DFT results

According to AM05, YPd2Si [P6_3/mmc] (remark: doubtful: it includes the strain energy of another functional's geometry) has a formation energy of -0.92 eV/atom.
According to HSE, ordered Zn0.75Cd0.25SiAs2 [C2] has a formation energy of -0.26 eV/atom.
According to HSE, Sc2SbBi [Pbcm] (remark: doubtful: it includes the strain energy of another functional's geometry) has a formation energy of -1.01 eV/atom.
At the vdW-DF level, NbW3Mo8 [Cmmm] (remark: doubtful: it includes the strain energy of another functional's geometry) shows a formation energy of -0.01 eV/atom.
According to HSE, Zn3CdHg2O6 [Cm] has a formation energy of -0.93 eV/atom.
According to GGA-PBEsol, Ag4Al2Ga [Pm] has a formation energy of -0.05 eV/atom.
According to r²SCAN, ScZrRu2 [Fm-3m] has a formation energy of -0.72 eV/atom.
According to PET-OMat-S (machine-learned potential), Ta3S4 [P6_3/m] has a formation energy of -1.02 eV/atom.
According to r²SCAN, La2Zn3AlGe4 [P-4m2] has a formation energy of -0.47 eV/atom.
According to SevenNet-l3i5 (machine-learned potential), FeCo6Ni2 [Immm] has a formation energy of 0.01 eV/atom.
According to SevenNet-0 (machine-learned potential), FeCo4Al5 [P4/mmm] has a formation energy of -0.60 eV/atom.
At the rev-vdW-DF2 level, Pt7SnSb2 [I4/mmm] (remark: doubtful: it includes the strain energy of another functional's geometry) shows a formation energy of -0.11 eV/atom.
According to vdW-DF2, CuAl2AsSe2 [I-4m2] (remark: doubtful: it includes the strain energy of another functional's geometry) has a formation energy of -0.66 eV/atom.
According to vdW-DF3-opt1, Nb3Ag2 [I4/mmm] (remark: doubtful: it includes the strain energy of another functional's geometry) has a formation energy of 0.09 eV/atom.
According to vdW-DF-cx, Pt2NiSi4 [R-3m] (remark: doubtful: it includes the strain energy of another functional's geometry) has a formation energy of -0.48 eV/atom.
According to TM, Hf3Mo2Pd [Cmmm] (remark: doubtful: it includes the strain energy of another functional's geometry) has a formation energy of -0.27 eV/atom.
At the r²SCAN+rVV10 level, ordered Co6Hf0.5Ti0.5Si4 [P-6m2] shows a formation energy of -0.50 eV/atom.
According to HSE, Rh5Co7 [P3m1] (remark: doubtful: it includes the strain energy of another functional's geometry) has a formation energy of -0.08 eV/atom.
At the AM05 level, Zr3Pd3PtAs4 [Cm] (remark: doubtful: it includes the strain energy of another functional's geometry) shows a formation energy of -0.72 eV/atom.
According to r²SCAN+rVV10, La6Pt4NiAuIn6 [P-62m] has a formation energy of -0.97 eV/atom.
At the PET-OMat-S (machine-learned potential) level, ordered Mg0.2Zn0.8Se [I-4] shows a formation energy of -0.81 eV/atom.
According to LDA, Ge2Bi2S5 [P-3m1] (remark: doubtful: it includes the strain energy of another functional's geometry) has a formation energy of -0.38 eV/atom.
According to GGA-PBEsol, Ti3PdPt2In3 [P-6] has a formation energy of -0.55 eV/atom.
According to r²SCAN, SrBiCuS3 [Cmcm] has a formation energy of -1.06 eV/atom.
At the r²SCAN+SOC level, MgSc2Hf [R-3m] shows a formation energy of 0.01 eV/atom.
At the r²SCAN+rVV10 level, cubic Y2O3 [Ia-3] shows a formation energy of -3.94 eV/atom. In the lab, it shows a formation enthalpy of -1905.3 kJ/mol (298 K).
At the GGA-PBEsol level, ZrWO4 [I4_1/amd] shows a formation energy of -2.45 eV/atom.
At the mBEEF level, HfPdSi [P21/m] (remark: doubtful: it includes the strain energy of another functional's geometry) shows a formation energy of -0.98 eV/atom.
At the HSE level, In4GeS3 [Pmmn] (remark: doubtful: it includes the strain energy of another functional's geometry) shows a formation energy of -0.34 eV/atom.
According to BEEF-vdW, HgInPSe [R3m] (remark: doubtful: it includes the strain energy of another functional's geometry) has a formation energy of -0.14 eV/atom.
At the HSE level, ordered Zn0.5Cd0.5S [Pm] shows a formation energy of -0.83 eV/atom.
At the HSE level, NbMn4P2 [P4_2/mnm] (remark: doubtful: it includes the strain energy of another functional's geometry) shows a formation energy of 0.48 eV/atom.